| Crystal | Symmetry | Case | Functional | Remark | Result |
|---|---|---|---|---|---|
| Cu2O(100) with 5.6 bridging OH per nm² (a model of copper's native oxide), carrying the product of O-H* + RuO4 → O-RuO3(OH)* | - | H2 adsorbed, 1.43 nm² surface unit cell, gas-phase pressure of 10 Pa | transition-state theory on HSE06-D3(BJ)//r²SCAN+rVV10 | not checked against measurements; the precursor's own reaction is doubtful | log10 of the equilibrium fractional coverage of the molecular (non-dissociated) precursor state at 250 °C, ignoring its reactions -7.6 |
| gaseous Sr(C5Me5)2 | - | name: bis(pentamethylcyclopentadienyl)strontium | ωB97X-D3(BJ) | - | ZPVE 12.072 eV |
| amorphous InGaZnO4 with a low mass density of 4.75 g cm⁻³ | - | O atom (bonded to 1 In and 2 Zn; 1.72 Å from the defect) at interstitial H (charge -1; as a hydroxyl; nearest metals Zn at 2.6 Å, In at 2.8 Å, In at 2.8 Å, Zn at 2.9 Å and Zn at 3.1 Å) | DFT-r2SCAN | such values missed their lab check; a learned potential made the glass; it may ionize in a larger cell; metals trap two of the electrons, and in HSE06 such forms are almost never as stable as charge +1 | ¹⁷O NMR quadrupolar coupling parameter C_Q 3.16 MHz; electric field gradient asymmetry parameter 0.11 |
| HI adsorbed on Mo/N-terminated β-Mo2N(001) | - | - | optB88-vdW//rev-vdW-DF2 | the same calculation in rev-vdW-DF2 missed its lab check on binding energies | harmonic Gibbs free energy of adsorption at 10 Pa and 200 °C 0.24 eV; harmonic Gibbs free energy of adsorption at 10 Pa and 300 °C 0.45 eV; harmonic Gibbs free energy of adsorption at 10 Pa and 400 °C 0.67 eV |
| amorphous phase of In-Ga-Zn-O with 5:1:6 cation stoichiometry | - | O atom (bonded to 2 In and 2 Zn; 3.49 Å from the defect) at an O vacancy (charge +2; the missing O was bonded to 3 In; nearest metals In at 2.3 Å, In at 2.5 Å, In at 3.0 Å, In at 3.2 Å and In at 3.3 Å) | DFT-r2SCAN | not checked against measurements; a learned potential made the glass; includes a lasting rearrangement of the glass; without the cell's charged background, about 0.2 eV higher per unit of positive charge; with the core hole its sign may differ | O 1s XPS binding energy shift (initial-state approximation) referenced to the mean of all O sites in the defect-free film 0.07 eV; O 1s BE shift (initial state only, same atom, defective minus pristine) 0.28 eV |
| reaction Ir(C2H4)(Cp)* → Ir(C2H4)* + (Cp)* on Si-terminated IrSi(011) (axes b < a < c) | - | - | rev-vdW-DF2 | this method puts whole depositions too far uphill | ΔE_rxn (species adsorbed separately) -0.20 eV |
| diamond (C) | - | substitutional Ru, total spin moment of 0 μB in the 0 charge state and 1 μB in the -1 charge state | DD-r²SCAN | such barriers missed their lab check, and real ones can be far lower | E_b (Marcus), electron capture, q = 0 0.03 eV |
| monoclinic HfO2 | - | Pd replacing Hf, total spin moment of 0 μB in the 0 charge state and 1 μB in the -1 charge state | DFT-HSE06 | - | acceptor ionization energy (0/−) 2.33 eV; (0/−) CTL below the CBM 3.39 eV |
| monoclinic O2Zr | P21/c | H-H pair (H_{i}–H_{i}), in the q = 0 charge state | DFT-r2SCAN | - | QTAIM charge of a single Zr atom 2.1 Å away from the defect centre 2.64 e; QTAIM charge of a single O atom 2.1 Å away from the defect centre -1.30 e; O Bader charge (mean of 3 atoms, 2.2 Å from defect centre) -1.32 e; QTAIM charge of a single O atom 2.3 Å away from the defect centre -1.30 e; QTAIM charge of a single O atom 2.6 Å away from the defect centre -1.36 e; QTAIM charge of a single Zr atom 2.7 Å away from the defect centre 2.65 e |
| surface reaction SiH2N(CH3)2(a) → N(CH3)2(a) + SiH2(a) on Si-terminated MnP-structured RhSi(011) (axes b < a < c) | - | - | RPBE//rev-vdW-DF2 | not checked against measurements | ΔE_rxn (species adsorbed separately) 0.36 eV |
| Re at the Σ19 (116)[1-10] symmetric tilt grain boundary in bcc Mo | - | one solute atom per 0.61 nm² | DFT-PBEsol | only its sign in r2SCAN was checked against measurements | change in ideal work of separation per segregant atom, Rice-Wang thermodynamic model, segregant remaining at its as-fractured site (negative if embrittling) 0.61 eV |
| β2(2×4) GaAs (001) slab with an otherwise bare surface | - | reaction Ga(CH3)2* → GaCH3* + CH3* (decomposition of an adsorbed fragment; the group's CH3 moves to a surface Ga atom that is two bonds from its site, and its Ga atom bonds to a surface As atom that is bonded to its site) at a threefold atom at the trench's edge and the dimer atom that it bears (Ga-CH3 and As-Ga(CH3)2), 2.55 nm² surface cell | r²SCAN+rVV10 | the surface rearranged as it relaxed | zero-point energy correction to the activation energy -0.03 eV; zero-point vibrational energy (ZPVE) correction to the reaction energy 0.00 eV |
| diffusion of the Si self-interstitial along the Σ11 (113)[1-10] symmetric tilt grain boundary in fluorite CoSi2 | - | - | DFT-r2SCAN | not checked against measurements; the defect's lowest form includes an antisite, and might come apart | E_seg relative to the same defect in bulk CoSi2 (negative = bound) -0.12 eV |
| tetragonal P42/nmc phase of Hf0.5Zr0.5O2 with Nb substituting on 12.5% of the cation sublattice, charge-balanced by vacancies on 3.12% of the cation sites | - | fully relaxed, single Zr14Hf13Nb4O64 SQS | DFT (LDA) | the same calculation in r2SCAN+rVV10 missed its lab check; the tetragonal cell is distorted, and is tetragonal only on average | energy relative to the polar orthorhombic Pca2_1 phase 25.5 meV per formula unit |
| tetragonal P42/nmc Hf0.25Zr0.75O2 with Ge substituting 3.12% of the cations | - | fully relaxed, single Zr24Hf7GeO64 SQS | r²SCAN+rVV10 | - | average Bader charge of Ge 2.49 e; average Bader charge of Zr 2.70 e; average Bader charge of Hf 2.74 e; average Bader charge of O -1.35 e |
| gas-phase reaction Si3H8 → SiH(SiH3) + SiH4 | - | - | ωB97M-V//PBE0-D3(BJ) | - | ΔH_rxn at 298 K 218.8 kJ/mol; Gibbs free energy of reaction at 298 K and 1 bar 175 kJ/mol; Gibbs free energy of reaction at 500 K and 1 bar 145 kJ/mol; Gibbs free energy of reaction at 700 K and 1 bar 115 kJ/mol |